Simulation summary

| Crystal | Space group | Method | Cell volume per atom [Å³/atom] |
|---|---|---|---|
| Tl4SeS | C2/m | r²SCAN+rVV10 | 30.8 |